{"compound": "zinc blende GaP", "space_group": "F4̄3m", "system": "Cᵢ diffusion, path: the lowest for long-range travel, charge +2", "method": "r2SCAN", "remark": "not checked against measurements", "migration barrier at a hydrostatic volumetric strain of -1.5% [eV]": 1.267, "migration barrier at a hydrostatic volumetric strain of +1.5% [eV]": 1.200, "E_m at -2% biaxial (001) in-plane strain, most favourable orientation [eV]": 1.482, "E_m at +2% biaxial (001) in-plane strain, most favourable orientation [eV]": 1.265, "lowest migration barrier over all orientations with uniaxial stress along [110] giving -1% strain [eV]": 1.305, "lowest migration barrier over all orientations with uniaxial stress along [110] giving +1% strain [eV]": 1.208}
{"compound": "rutile SnO₂", "space_group": "P4₂/mnm", "system": "Auᵢ diffusion, path: the lowest for long-range travel along one line, charge +1", "method": "r2SCAN", "remark": "not checked against measurements", "migration barrier at a hydrostatic volumetric strain of -1.5% [eV]": 0.154, "migration barrier at a hydrostatic volumetric strain of +1.5% [eV]": 0.260, "migration barrier E_m (ε_biaxial = -2%, (001) plane) [eV]": 0.060, "migration barrier E_m (ε_biaxial = +2%, (001) plane) [eV]": 0.343, "lowest migration barrier over all orientations with uniaxial stress along [100] giving -1% strain [eV]": 0.208, "lowest migration barrier over all orientations with uniaxial stress along [100] giving +1% strain [eV]": 0.236}
{"compound": "rhombohedral LaAlO₃", "space_group": "R3̄c", "system": "Gaᵢ diffusion, path: the lowest for long-range travel, charge +1", "method": "r2SCAN", "remark": "rough, as the host's stress is far from linear; a rival form or path lies close; not checked against measurements", "migration barrier at a hydrostatic volumetric strain of -1.5% [eV]": 1.141, "migration barrier at a hydrostatic volumetric strain of +1.5% [eV]": 0.953, "migration barrier E_m (ε_biaxial = +2%, (001) plane) [eV]": 0.648}
{"compound": "sapphire (Al₂O₃)", "system": "migration of the S_O–V_O pair, path: the lowest for long-range travel within one plane, charge 0", "method": "r2SCAN", "remark": "a rival form or path lies close; a doubtful electronic state; not checked against measurements", "migration barrier at a hydrostatic volumetric strain of -1.5% [eV]": 4.904, "migration barrier at a hydrostatic volumetric strain of +1.5% [eV]": 4.678, "migration barrier E_m (ε_biaxial = -2%, (001) plane) [eV]": 5.074, "migration barrier E_m (ε_biaxial = +2%, (001) plane) [eV]": 4.432, "lowest migration barrier over all orientations with uniaxial stress along [100] giving -1% strain [eV]": 4.859, "lowest migration barrier over all orientations with uniaxial stress along [100] giving +1% strain [eV]": 4.742}
{"compound": "Mg1 O1", "space_group": "Fm3̄m", "system": "migration of the Cd_Mg–V_Mg pair, path: the lowest for long-range travel, charge -2", "method": "r2SCAN", "remark": "not checked against measurements", "migration barrier at a hydrostatic volumetric strain of -1.5% [eV]": 2.174, "migration barrier at a hydrostatic volumetric strain of +1.5% [eV]": 2.006, "E_m at -2% biaxial (001) in-plane strain, most favourable orientation [eV]": 2.180, "E_m at +2% biaxial (001) in-plane strain, most favourable orientation [eV]": 1.853, "lowest migration barrier over all orientations with uniaxial stress along [110] giving -1% strain [eV]": 2.080, "lowest migration barrier over all orientations with uniaxial stress along [110] giving +1% strain [eV]": 1.959}
{"compound": "zinc blende GaAs", "system": "Sᵢ diffusion, path: the lowest for long-range travel, charge 0", "method": "r2SCAN", "remark": "this method missed its lab check", "migration barrier at a hydrostatic volumetric strain of -1.5% [eV]": 0.793, "migration barrier at a hydrostatic volumetric strain of +1.5% [eV]": 0.749, "E_m at -2% biaxial (001) in-plane strain, most favourable orientation [eV]": 0.760, "E_m at +2% biaxial (001) in-plane strain, most favourable orientation [eV]": 0.711, "lowest migration barrier over all orientations with uniaxial stress along [110] giving -1% strain [eV]": 0.769, "lowest migration barrier over all orientations with uniaxial stress along [110] giving +1% strain [eV]": 0.786}
{"compound": "zircon-type ZrSiO₄", "system": "Hᵢ diffusion, path: the lowest for long-range travel, charge -1", "method": "r2SCAN", "remark": "not checked against measurements", "migration barrier at a hydrostatic volumetric strain of -1.5% [eV]": 0.359, "migration barrier at a hydrostatic volumetric strain of +1.5% [eV]": 0.389, "migration barrier E_m (ε_biaxial = -2%, (001) plane) [eV]": 0.379, "migration barrier E_m (ε_biaxial = +2%, (001) plane) [eV]": 0.338, "lowest migration barrier over all orientations with uniaxial stress along [100] giving -1% strain [eV]": 0.403, "lowest migration barrier over all orientations with uniaxial stress along [100] giving +1% strain [eV]": 0.391}
{"compound": "zinc blende ZnS", "system": "migration of the Sn_Zn–V_Zn pair, path: the lowest for long-range travel, charge 0", "method": "r2SCAN", "remark": "a rival form or path lies close; not checked against measurements", "migration barrier at a hydrostatic volumetric strain of -1.5% [eV]": 1.369, "migration barrier at a hydrostatic volumetric strain of +1.5% [eV]": 1.306, "E_m at -2% biaxial (001) in-plane strain, most favourable orientation [eV]": 1.258, "E_m at +2% biaxial (001) in-plane strain, most favourable orientation [eV]": 1.239, "lowest migration barrier over all orientations with uniaxial stress along [110] giving -1% strain [eV]": 1.300, "lowest migration barrier over all orientations with uniaxial stress along [110] giving +1% strain [eV]": 1.314}
{"compound": "cubic BAs", "space_group": "F4̄3m", "system": "Clᵢ diffusion, path: the lowest for long-range travel, charge -1", "method": "r2SCAN", "remark": "not checked against measurements", "migration barrier at a hydrostatic volumetric strain of -1.5% [eV]": 1.567, "migration barrier at a hydrostatic volumetric strain of +1.5% [eV]": 1.597, "E_m at -2% biaxial (001) in-plane strain, most favourable orientation [eV]": 1.437, "E_m at +2% biaxial (001) in-plane strain, most favourable orientation [eV]": 1.569, "lowest migration barrier over all orientations with uniaxial stress along [110] giving -1% strain [eV]": 1.575, "lowest migration barrier over all orientations with uniaxial stress along [110] giving +1% strain [eV]": 1.684}
{"compound": "c-BN", "system": "migration of the Be_B–V_B pair, path: the lowest for long-range travel, charge -4", "method": "r2SCAN", "remark": "the pair may not be bound; not checked against measurements", "migration barrier at a hydrostatic volumetric strain of -1.5% [eV]": 3.539, "migration barrier at a hydrostatic volumetric strain of +1.5% [eV]": 3.473, "E_m at -2% biaxial (001) in-plane strain, most favourable orientation [eV]": 3.246, "E_m at +2% biaxial (001) in-plane strain, most favourable orientation [eV]": 3.204, "lowest migration barrier over all orientations with uniaxial stress along [110] giving -1% strain [eV]": 3.437, "lowest migration barrier over all orientations with uniaxial stress along [110] giving +1% strain [eV]": 3.409}